Si(111), with one H on each top Si atom, reaction Si-H* + BCl3 → Si-BCl2* + HCl (ligand exchange on a hydrogen-ended surface), 1.15 nm² cell / transition-state theory on HSE06-D3(BJ)//r2SCAN+rVV10 with a ωB97M-V cluster correction (remark: not checked against measurements) / base-10 logarithm of the forward reaction rate constant (s⁻¹) from the adsorbed complex at 300 °C -3.7 / base-10 logarithm of the forward reaction rate constant (s⁻¹) from the adsorbed complex at 400 °C -1.3
H-passivated Si(001)-2×1, except at the reaction site, with a single subsurface Sn atom just below that site, reaction Si2H6(g) → SiH3* + SiH3* (dissociative adsorption) at the two atoms of one dimer (bare Si and bare Si), 2.36 nm² slab cell / transition-state theory on HSE06-D3(BJ)//r2SCAN+rVV10 (remark: r2SCAN+rVV10 missed its lab check on barriers) / log10 of the surface reaction rate constant in s⁻¹, starting from the adsorbed state, at 800 °C 10.0 / log10 of the surface reaction rate constant in s⁻¹, starting from the adsorbed state, at 1000 °C 10.5
(100)-oriented Si0.5Ge0.5 with every surface dimer passivated as Si–OH and Ge–H, on alternate sides of the dimer row, etch step (*Ge)(*GeH)(*Si)Si(OH) + HF(g) + HF(g) → (*GeH)(*Si)SiF(OH) + *GeH + HF(g) (HF breaking the Si-Ge back bond, with a second HF as the proton's relay), reacting Si initially bonded to O (1.66 Å), Si (2.36 Å), Ge (2.39 Å) and Ge (2.47 Å), breaking the 2.39 Å bond, cell area 1.22 nm² / transition-state theory on r2SCAN+rVV10 (remark: this method missed its lab check on barriers; one random arrangement of the alloy) / log10 k (k in s⁻¹, reaction from the adsorbed state, 25 °C) -12.8 / log10 k (k in s⁻¹, reaction from the adsorbed state, 250 °C) -1.8 / log10 k (k in s⁻¹, reaction from the adsorbed state, 600 °C) 4.1
amorphous SiO2 with a surface OH density of 4.1 nm⁻², etch step (*O)2SiF2 + HF(g) + iPrOH(g) → (*O)SiF3 + *OH + CH3(CH(CH3)(OH))(g) (HF breaking the Si-O back bond, with iPrOH as the proton's relay; once the site has reacted with 1 HF), attack on the 1.61 Å bond of the Si with pre-reaction bonds to F (1.57, 1.58 Å) and O (1.60, 1.61 Å), in a cell of 1.45 nm² / transition-state theory on HSE06-D3(BJ)//r2SCAN+rVV10 with a CCSD(T) cluster correction (remark: r2SCAN+rVV10 missed its lab check on barriers; one patch of a glass that a learned potential made; one site of one small amorphous model; the products lie above the transition state; the surface is metastable, as it has a lower form) / log10 k (k in s⁻¹, reaction from the adsorbed state, 25 °C) 3.9 / log10 k (k in s⁻¹, reaction from the adsorbed state, 250 °C) 7.9 / log10 k (k in s⁻¹, reaction from the adsorbed state, 600 °C) 9.9
β-Si3N4 (0001) slab with 6.0 surface NH2 and 6.0 surface NH per square nanometer, etch step (*N)2(*NH)SiF + H2O(g) + H2O(g) → (*N)2SiF(OH)···*NH2 + H2O(g) (H2O adding across the Si-N back bond (to *NH), with a second H2O as the proton's relay), lateral cell area of 1.50 nm² / transition-state theory on ωB97M-V//r2SCAN+rVV10 with a CCSD(T) cluster correction (remark: r2SCAN+rVV10 missed its lab check on barriers; a lower path may exist) / log10 of the surface reaction rate constant in s⁻¹ at 25 °C, from the adsorbed state -19.3 / log10 of the surface reaction rate constant in s⁻¹ at 250 °C, from the adsorbed state -6.2 / log10 of the surface reaction rate constant in s⁻¹ at 600 °C, from the adsorbed state 0.8
otherwise H-covered (000-1) surface of 4H-SiC, reaction BH2* → BH* + H* (decomposition of an adsorbed fragment; the group's H moves to a surface C atom that is two bonds from its site) at two neighbouring top atoms (C-BH2 and bare C), 0.98 nm² slab cell / transition-state theory on HSE06-D3(BJ)//r2SCAN+rVV10 (remark: r2SCAN+rVV10 missed its lab check on barriers) / log10 of the rate coefficient for crossing the barrier, in s⁻¹, at 1100 °C 9.2 / log10 of the rate coefficient for crossing the barrier, in s⁻¹, at 1350 °C 9.8 / log10 of the rate coefficient for crossing the barrier, in s⁻¹, at 1600 °C 10.2